First-principles data

alpha-cristobalite SiO2, (001) facet, 8.6-Å-thick slab; BKS (force field); surface energy per unit area: 3.12 J m⁻²; vs expt.: SiO2 (amorphous): mean surface energy = 0.259 J/m² (296 K, surface in air, HF solution calorimetry)
ordered InP0.5As0.5 (space group R-3m), (11-20) facet, 5.9-Å-thick slab; r2SCAN; surface energy per unit area: 0.77 J m⁻²
chalcopyrite CuAlSe2 (space group I-42d), (110) surface, 10.0 Å film; PBE; surface energy per unit area: 0.35 J m⁻²
Ga3PAsSb (space group P3m1), (11-20) facet, 8.1-Å-thick slab; PBE+D3(BJ) (remark: doubtful: it includes the strain energy of another functional's geometry); surface energy per unit area: 0.74 J m⁻²
α-LiGaO2, (11-20) facet, 7.3-Å-thick slab; PBEsol; surface energy per unit area: 1.66 J m⁻²
InAl2AsBi2 (space group Cm), (010) facet, 4.5-Å-thick slab; PBE; surface energy per unit area: 0.31 J m⁻²
MgZnSSe (space group P3m1), (11-20) facet, 4.0-Å-thick slab; MACE-MPA-0 (machine-learned potential); surface energy per unit area: 0.28 J m⁻²
PtSTe (space group P3m1), (11-20) facet, 3.8-Å-thick slab; PBE+rVV10L (remark: doubtful: it includes the strain energy of another functional's geometry); surface energy per unit area: 0.70 J m⁻²
SnGe4Te5 (space group Cm), (010) surface, 8.4 Å film; PBEsol; surface energy per unit area: 0.33 J m⁻²
LiC6 (space group P6/mmm), (10-10) surface, 3.7 Å film; rSCAN (remark: doubtful: it includes the strain energy of another functional's geometry); surface energy per unit area: 3.70 J m⁻²
ordered InP0.5Sb0.5 (space group R3m), (11-20) facet, 6.7-Å-thick slab; PBE; surface energy per unit area: 0.41 J m⁻²
Cd2ZnSTe2 (space group P3m1), (11-20) facet, 8.6-Å-thick slab; PET-MAD-S 1.6 (machine-learned potential); surface energy per unit area: 0.29 J m⁻²
BaMgGe (space group P4/nmm), (100) surface, 9.3 Å film; MACE-MPA-0 (machine-learned potential); surface energy per unit area: 0.66 J m⁻²
BaCaZr2O6 (space group Imm2), (100) facet, 5.8-Å-thick slab; PBEsol; surface energy per unit area: 0.99 J m⁻²
Cd4SSe3 (space group Cm), (010) surface, 8.7 Å film; SevenNet-l3i5 (machine-learned potential); surface energy per unit area: 0.25 J m⁻²
trirutile MgSb2O6, (100) facet, 7.1-Å-thick slab; PBE; surface energy per unit area: 1.06 J m⁻²